Computed values

rhombohedral SrCaNiGa (No. 160) | SevenNet-l3i5 (machine-learned potential) | volume: 30.1 Å³ per atom
PbMg3SeTe3 (Pmm2) | HSE | volume: 35.0 Å³ per atom
cubic Ba2AuP (No. 225), -1.5% (111) biaxial strain | PBEsol+D3 | volume: 28.3 Å³ per atom
LiBiOSe (P4/nmm), -2.25% biaxial strain in the (001) plane | AM05+SOC | volume: 17.1 Å³ per atom
tetragonal Ag2CdSe4 (No. 88), at a pressure of 8 GPa | GGA-PBEsol | volume: 19.7 Å³ per atom
orthorhombic ScVO2Cl2 (No. 25) | r2SCAN+D3(BJ) | volume: 17.4 Å³ per atom
rhombohedral WV2C2 (No. 166) | r2SCAN+SOC | volume: 10.7 Å³ per atom
Sn3S4Se2 (C2/m) | r2SCAN+D3(BJ) | volume: 24.3 Å³ per atom
tetragonal B3N2P (No. 119), -2.4% strain applied along the [110] axis | GGA-PBEsol | volume: 7.5 Å³ per atom
Cs3KS2 (P-4m2) | SCAN+rVV10 | volume: 41.7 Å³ per atom
tetragonal Sr2PBr (No. 141) | HSE | volume: 31.7 Å³ per atom
Sr2SeTe (P4/mmm) | rev-vdW-DF2 | volume: 34.2 Å³ per atom